Calculated properties

monoclinic MgCrMoO$_{4}$ in C2 by r²SCAN => largest atomic magnetic moment 2.39 μB, magnetic polarization J 0.00 T
tetragonal Rh$_{4}$Ga$_{3}$Sn in P4/mmm by r²SCAN => density ρ 10.66 g cm⁻³, E$_{coh}$ per atom 4.80 eV atom⁻¹, density of states at the Fermi level 0.311 per eV per atom
Sc2SbS in Pnma, (013) surface by r²SCAN => work function 3.82 eV
rhombohedral Ca$_{2}$Fe$_{6}$O$_{11}$ in R32 by r²SCAN+U => shear modulus G 54 GPa, modulus of elasticity 145 GPa
orthorhombic Ta$_{3}$Mo$_{8}$N$_{18}$(311) slab in Amm2 by r²SCAN => surface energy 2.15 J/m²
β-B2O3 in Cmc21 by PBE0 => net magnetization 0.00 μ_B/atom
monoclinic Zr$_{2}$GeO$_{6}$ in C2/c by GGA-PBEsol => average volume per atom 10.8 Å³ per atom
tetragonal ZrCuSi$_{2}$ in P4/nmm by r²SCAN => average volume per atom 15.5 Å³ per atom
orthorhombic Pb$_{2}$MgWO$_{6}$ in Pnma by HSE => calculated direct gap E$_{g}$^dir 3.44 eV, calculated SOC-corrected band gap 3.38 eV
trigonal Ti$_{7}$InB$_{12}$Sb in P3m1 by r²SCAN => average volume per atom 10.4 Å³ per atom
CuSi2N3 in Cmc21 by DD-RSH-CAM with spin-orbit coupling => calculated band gap E$_{g}$ 4.44 eV
tetragonal LaNbO$_{4}$(001) slab in I4$_{1}$/a by r²SCAN => valence band maximum below the vacuum level 7.14 eV